DFT results

| crystal | space group | functional | result |
|---|---|---|---|
| Cu6AlGe | Pmm2 | r2SCAN | ħω_p 7.3 eV; root-mean-square Fermi velocity 0.95 ×10⁶ m/s; logarithmic average phonon frequency ω_log 16 meV; ħω̄_2 20 meV; product λ⟨ω²⟩ of electron-phonon coupling strength and mean-square phonon energy 110 meV²; phonon energy ħω where cumulative λ(ω) reaches λ/2 16 meV |
| CaCu5-type SrCu5 | P6/mmm | r2SCAN | ħω_p 5.9 eV; root-mean-square Fermi velocity 0.67 ×10⁶ m/s; logarithmic average phonon frequency ω_log 14 meV; ħω̄_2 16 meV; product λ⟨ω²⟩ of electron-phonon coupling strength and mean-square phonon energy 76 meV²; phonon energy ħω where cumulative λ(ω) reaches λ/2 15 meV |
| zeta′-SnAu5 | - | r2SCAN | ħω_p 6.6 eV; root-mean-square Fermi velocity 1.07 ×10⁶ m/s; D(E_F) including both spins 0.27 per eV per atom; λ 0.58; transport electron-phonon coupling constant 0.60; phonon energy at 50% of the integrated transport EPC strength λ_tr 5.5 meV |
| TaTiB2 | Amm2, no. 38 | PBEsol with spin–orbit coupling | ħω_p 4.8 eV; root-mean-square Fermi velocity 0.49 ×10⁶ m/s; D(E_F) including both spins 0.40 per eV per atom; λ 0.28; transport electron-phonon coupling constant 0.30; phonon energy at 50% of the integrated transport EPC strength λ_tr 36 meV |